Calculated properties

Cd2 Sr1 (110) surface [Imma, orthorhombic], 8.5 Å thick
functional: r2SCAN
computed Eg: 0.00 eV

As1 Pb1 Rb1 [P6_3mc, hexagonal], neutral point defect Vac_Pb, 24-atom simulation cell
functional: LDA
remark: doubtful
total magnetic moment per cell: 0.446 μ_B
maximum site-projected spin moment: 0.070 μ_B

Cs2IrCl4IBr [I4mm]
functional: LDA
near-Fermi-level density of states (DOS, window half-width ≈ 0.4 eV): 0.798 states/eV per atom
spin polarisation in the vicinity of the Fermi level: -16.75 %
maximum site-projected spin moment: 0.476 μ_B

Ba1 Ir2 O9 Sr3 [P-3m1, trigonal]
functional: r2SCAN
magnetic moment per atom: 0.27 μB/atom

Cr1 V5 W4 [P4/mmm, tetragonal]
functional: HSE12s
computed Eg: 0.00 eV

Rh2O3(II)-type aluminum(III) oxide, point defect Pb_Al, 1 of 16 replaced
functional: HSE06
computed max. energy gap near EF: 2.825 eV
computed energy gap between occupied and unoccupied states: 1.058 eV
total magnetic moment per cell: 1 μ_B
maximum site-projected spin moment: 0.349 μ_B
lab value: undoped Al2O3 (phase not stated): band gap 9.0 eV

In1 Mg7 Sn2 [I4/mmm, tetragonal], point defect Bi_Sn, dopant: Bi, 25%
functional: r2SCAN
unit-cell edge length a: 4.805 Å
c lattice constant: 21.53 Å
avg. dopant–NN distance (8 neighbors): 3.048 Å
change in cell volume per atom: 2.023 %

In2 S1 Si1 [P-4m2, tetragonal]
functional: AFQMC
cohesive energy (E_coh): 3.454 eV atom⁻¹